Calculated properties

Task: estimate the r2SCAN+rVV10//rev-vdW-DF2 result for the reaction Mo(N(CH3)2)4* → Mo(CH3NCH2)(N(CH3)2)3* + H* on Mo(321) (remark: the same calculation in rev-vdW-DF2 missed its lab check; the barrier may be far too high, as the path may not begin at the reactant's lowest pose).
Answer: activation barrier from the adsorbed reactant 0.54 eV and energy of the transition state relative to the gas-phase reactant -4.27 eV

Task: estimate the r2SCAN+rVV10//rev-vdW-DF2 result for decomposition of adsorbed CNH to adsorbed NH and adsorbed atomic carbon on the Ru(10-11) surface (remark: the same calculation in rev-vdW-DF2 missed its lab check).
Answer: activation barrier from the adsorbed reactant 0.84 eV

Q: What does rev-vdW-DF2 give for the reaction BH2OC(CF3)(CHC(CF3)(O))* → BHOC(CF3)(CHC(CF3)(O))* + H* on Rh(211) (remark: this method missed its lab check)?
A: The activation barrier from the adsorbed reactant is 0.18 eV and the energy of the transition state relative to the gas-phase reactant is -2.70 eV.